DFT results

When CaSb2 (Cmcm) is calculated with r2SCAN+rVV10, the plasma energy is 4.53 eV, the Fermi velocity v$_{F}$ (rms) is 9.52 ×10⁵ m/s, the resistivity–mean free path product (ρλ) is 26.5 ×10⁻¹⁶ Ω m², the minimum unscreened plasma frequency is 1.57 eV, the maximum plasma frequency is 5.92 eV and the ρ × λ (best axis) is 18.0 ×10⁻¹⁶ Ω m².

When orthorhombic Ni$_{5}$IrCu$_{2}$ (Immm, orthorhombic) is calculated with DFT-r2SCAN, the C$_{11}$ is 385 GPa, the C$_{12}$ is 94.7 GPa, the C$_{13}$ is 180 GPa, the C$_{22}$ is 362 GPa, the C$_{23}$ is 179 GPa and the C$_{33}$ is 292 GPa.

When rhombohedral PuHI$_{2}$ (R3m, rhombohedral) is calculated with r2SCAN+rVV10, the E$_{hull}$ is 0.0 meV per atom, the cohesive energy of the solid is 3.46 eV per atom, the density ρ is 7.46 g/cm³ and the formation energy E$_{f}$ calculated with spin–orbit coupling (SOC) is -1.191 eV per atom.

We ran r2SCAN+rVV10 on monoclinic C$_{6}$H$_{13}$Cl$_{3}$CoN$_{2}$ (P2$_{1}$, monoclinic) and found that its first-neighbor distance r(N–H) is 1.04 Å, its first-neighbor distance r(H–C) is 1.09 Å, its first-neighbor distance r(N–C) is 1.48 Å, its first-neighbor distance r(N–Co) is 2.05 Å, its first-neighbor distance r(Co–Cl) is 2.23 Å and its first-neighbor distance r(H–Cl) is 2.23 Å.

We ran DFT-r2SCAN on Co2NiPtAl4 (R-3m) (remark: metallic, and in good metals electrons carry most of the heat) and found that its Pugh ratio (K/G) is 1.74, its longitudinal sound velocity is 6.25 km s⁻¹, its shear sound velocity is 3.56 km s⁻¹, its mean sound velocity v$_{m}$ is 3.96 km s⁻¹, its Debye temperature θ$_{D}$ is 509 K and its κ$_{min}$ is 1.4 W/m·K.

We ran DFT-r2SCAN on tetragonal Mg$_{2}$NiCu$_{5}$ (P4/mmm, tetragonal) and found that its average atomic basin volume of magnesium from Bader analysis is 5.1 Å3, its average atomic basin volume of nickel from Bader analysis is 15.2 Å3 and its average atomic basin volume of copper from Bader analysis is 15.2 Å3.

We ran r2SCAN+rVV10 on monoclinic Rb$_{2}$Pb$_{2}$Se$_{2}$S (C2/m, monoclinic) and found that its average atomic basin volume of rubidium from Bader analysis is 29.2 Å3, its average atomic basin volume of lead from Bader analysis is 34.0 Å3, its average atomic basin volume of selenium from Bader analysis is 40.2 Å3 and its average atomic basin volume of sulfur from Bader analysis is 37.2 Å3.

We ran DFT-r2SCAN on tetragonal Ca$_{2}$Ga$_{2}$Al$_{5}$ (P4/mmm, tetragonal) and found that its reflectance at 450 nm is 69 %, its reflectance at 550 nm is 70 %, its reflectance at 633 nm is 66 % and its reflectance at 650 nm is 66 %.

When cubic AgPd$_{2}$S$_{4}$ (Fd$\bar{3}$m, cubic) is calculated with DFT-r2SCAN, the reflectance at 450 nm is 47 %, the reflectance at 550 nm is 51 %, the reflectance at 633 nm is 46 % and the reflectance at 650 nm is 45 %.

We ran DFT-r2SCAN on monoclinic TiV$_{4}$Mo (P2$_{1}$/m, monoclinic) and found that its magnitude of the Mo quadrupole coupling constant is 1.07 MHz and its highest ν$_{NQR}$(Mo) is 0.299 MHz.

We ran DFT-r2SCAN on tetragonal SrCu$_{4}$Ga$_{4}$ (I4/m, tetragonal) and found that its C$_{11}$ is 121 GPa, its C$_{12}$ is 91.4 GPa, its C$_{13}$ is 36.0 GPa, its C$_{33}$ is 191 GPa, its C$_{44}$ is 28.9 GPa and its C$_{66}$ is 65.4 GPa.

We ran DFT-r2SCAN on orthorhombic SrCuAs$_{2}$ (Cmcm, orthorhombic) and found that its plasma energy is 5.47 eV, its Fermi velocity v$_{F}$ (rms) is 9.39 ×10⁵ m/s, its resistivity–mean free path product (ρλ) is 16.2 ×10⁻¹⁶ Ω m², its minimum unscreened plasma frequency is 1.38 eV, its maximum plasma frequency is 7.63 eV and its ρ × λ (best axis) is 8.85 ×10⁻¹⁶ Ω m².